DFT results

Crystal & Space group & Case & Theory & Remark & Result \\
\hline
MnPd5As & P4/mmm & -3% biaxial strain in the (001) plane, other dimensions held & v2-sregTM & not the ground state & density of states within about 0.4 eV of the Fermi level 0.383 states/eV per atom; largest spin moment on one atom 3.962 μB \\
CoPt$_{6}$Si$_{7}$ & P4/mmm, No. 123 & - & DFT (r2SCAN) & - & formation energy -0.14 eV per atom \\
HfV4Mo & Cmmm & on the lattice of TiV4Mo & HISS & - & density of states within about 0.2 eV of the Fermi level 0.693 states/eV per atom \\
TiNbInC & P-3m1 & - & OFR2 & - & volume 15.2 Å³ per atom \\
CoPd$_{6}$ & C2/m, No. 12 & - & hybrid DFT (HSE06) & - & density of states within about 0.2 eV of the Fermi level 0.472 states/eV per atom; spin polarisation near the Fermi level -48.90 %; largest spin moment on one atom 2.589 μB \\
CSe$_{2}$ & P4$_{2}$/mnm, No. 136 & - & r²SCAN0 & - & calculated smallest direct gap 4.171 eV \\
RhMnZrGe & F$\bar{4}$3m, No. 216 & - & DFT (r2SCAN) & - & formation energy -0.42 eV per atom \\
RuW & Pm$\bar{3}$m, No. 221 & - & hybrid DFT (HSE06) & doubtful: the cell is unstable against strain in DFT & elastic constant C11 199.0 GPa; elastic constant C12 353.2 GPa; elastic constant C44 120.8 GPa \\
AuNiZrSi$_{2}$ & I$\bar{4}$m2, No. 119 & - & DFT (r2SCAN) & - & density of states within about 0.2 eV of the Fermi level 0.337 states/eV per atom; shear modulus (Hill average) 64.94 GPa; Young's modulus (Hill average) 172.6 GPa; elastic constant C11 228.7 GPa; elastic constant C12 118.6 GPa; elastic constant C13 139.7 GPa \\
Cr2BiTe6 & P-31m & spins ferromagnetic & PBEsol+SOC & - & net magnetic moment 0.51 μB per atom \\
Cu2PbS2Te & Imm2 & - & mBEEF & doubtful: it includes the strain energy of another functional's geometry & formation energy -0.17 eV per atom \\
Ti$_{2}$Hg$_{3}$Rb$_{2}$S$_{8}$ & P$\bar{1}$, No. 2 & using the Rb$_{2}$Hg$_{3}$Sn$_{2}$S$_{8}$ cell parameters & DSH & - & calculated band gap 3.71 eV \\